First-principles data

When the band of the O-H stretch of weakly hydrogen-bonded OH bonded to Si (the lower in wavenumber of 2 such; one mode per cell) at the reacting site before the step O-H* + Hf(MeCp)2Me(OMe) → O-Hf(MeCp)2(OMe)* + CH4 on (101)-oriented alpha-cristobalite SiO2 with 4.9 Q3 Si-OH surface sites per nm² (slab model with a cell area of 1.6 nm²) is calculated with r2SCAN+rVV10, the average length of the stretching bonds is 0.968 angstrom, the bond-parallel Cartesian force constant k∥ between the two bonded atoms is 47.1 eV/Å² and the H-bond length d(H···O) is 2.30 angstrom.
We ran DFT-PBEsol on the band of the symmetric N-H stretch of hydrogen-bonded NH2 bonded to Si (6 modes per cell) at the reacting site before the step N-H* + HfCl4 → N-HfCl3* + HCl on β-Si3N4(10-10) with 4.5 NH2 and 4.5 NH per nm² (1.3 nm² cell) and found that its average length of the stretching bonds is 1.032 angstrom.